[r²SCAN] Mg2Bi intermetallic (I4/mmm, no. 139) (remark: metallic, and in good metals electrons carry most of the heat): K/G = 2.99, longitudinal wave velocity = 3.32 km/s, transverse sound velocity = 1.60 km/s, vm = 1.79 km/s, Debye temperature = 183 K, κ_min = 0.42 W/(m K)
[r2SCAN+rVV10] potassium thallium cadmium selenide (KTlCdSe2) (C2/m, no. 12): electron effective mass mn* (density of states) = 1.6 m_0, CB effective density of states at 300 K = 4.9e+19 per cm³, energy separation between the two lowest conduction bands = 0.60 eV, effective mass of holes = 0.65 m_0, valence band DOS mass = 1.1 m_0, valence-band effective DOS at 300 K = 3e+19 per cm³